Calculated properties

compound & space group & theory & calculated VBM–CBM gap [eV] \\
\hline
I6LiNa2Sb & P4/m & hybrid DFT (HSE06) & 0.5 \\